Simulation summary

Within DFT-r2SCAN, Mn2NiPd5 (space group I4/mmm) is found to have a lightness (L*) of 80, a color coordinate a* of -1, a b* (CIELAB color) of -4 and a metric chroma C*ab of 4.
Ba6Au5Ge (space group Cmmm) was studied in DFT-r2SCAN, where its lightness (L*) equals 70, its color coordinate a* equals 11, its b* (CIELAB color) equals 16 and its metric chroma C*ab equals 20.
Within DFT-r2SCAN, La5Zn2Sn5 (space group C2/m) is found to have a lightness (L*) of 75, a color coordinate a* of 2, a b* (CIELAB color) of 2 and a metric chroma C*ab of 3.
Zr2GeTe (space group R3m) was studied in DFT-r2SCAN, where its lightness (L*) equals 74, its color coordinate a* equals -1, its b* (CIELAB color) equals 2 and its metric chroma C*ab equals 2.
Within DFT-r2SCAN, Sc2PdAl (space group P4/mmm) is found to have a lightness (L*) of 77, a color coordinate a* of 1, a b* (CIELAB color) of 3 and a metric chroma C*ab of 3.
Within r2SCAN+rVV10, Sr2RhAs (space group P2_1/m) is found to have a lightness (L*) of 72, a color coordinate a* of -3, a b* (CIELAB color) of 6 and a metric chroma C*ab of 7.
Within DFT-r2SCAN, Y2RhIrGa2 (space group Pmc2_1) is found to have a lightness (L*) of 76, a color coordinate a* of -1, a b* (CIELAB color) of 2 and a metric chroma C*ab of 2.
La2Ag2Ga3 (space group C2/m) was studied in DFT-r2SCAN, where its lightness (L*) equals 81, its color coordinate a* equals -2, its b* (CIELAB color) equals 3 and its metric chroma C*ab equals 4.